DFT results

When a substitutional Ba impurity at the La site (Ba<sub>La</sub>) in lanthanum hexaboride (LaB<sub>6</sub>) (space group Pm-3m) (1 in 8) is calculated with r2SCAN+D4, the density of electronic states g(E) within roughly 0.4 eV on either side of the Fermi level is 0.124 states/eV per atom. When a 2D form of Sb<sub>2</sub>TeS<sub>2</sub> is calculated with HSE06+D3(BJ), the CBM depth below vacuum is 4.3 eV. We ran LAK on Ga<sub>4</sub>Te<sub>3</sub>Se (space group P3m1) and found that its calculated max. energy gap near E<sub>F</sub> is 0.861 eV and its calculated electronic gap between occupied and empty levels is 0.861 eV. When the (001) surface plane of sodium gadolinium oxide (NaGdO<sub>2</sub>) (space group I4<sub>1</sub>/amd) (5.3 Å film) is calculated with SevenNet-l3i5 (machine-learned potential), the surface energy σ is 0.6 J m⁻². We ran PET-OMat-S (machine-learned potential) on AgAlSeTe (space group Cc) (remark: without LO-TO splitting) and found that its ω<sub>max</sub>(Γ) is 333 cm^-1. We ran WC on a substitutional P impurity at the Si site (P<sub>Si</sub>) (next to 4 C) in silicon carbide (SiC) (space group Pmma) (1 in 16) (remark: doubtful: it includes the strain energy of another functional's geometry) and found that its substitution energy E<sub>sub</sub> is 1.5 eV. We ran DFT-PBEsol on the (001) surface of BiS2 (space group C2/m) (4.4 Å film) and found that its ionisation energy is 5.5 eV. When a neutral Na vacancy in NaI (space group Fm-3m) (32-atom cell, Na-rich) is calculated with DFT-PBEsol, the E<sub>form</sub> is 3.7 eV. We ran HSE06@PBE on a scheelite-type zirconium silicate(001) slab (8.0 Å film) and found that its CBM depth below vacuum is 2.6 eV. When a NbSiC<sub>2</sub>(10-10) slab (space group P6<sub>3</sub>mc) (5.5 Å film) is calculated with SevenNet-0 (machine-learned potential), the surface energy σ is 2.1 J m⁻². When a 2D form of MoSeTe (space group R3m) (3 layers) is calculated with optB88-vdW (remark: doubtful), the CBM depth below vacuum is 3.7 eV. We ran PET-OMAD-S (machine-learned potential) on a sheet of SiAs and found that its E<sub>f</sub> is -0.1 eV per atom.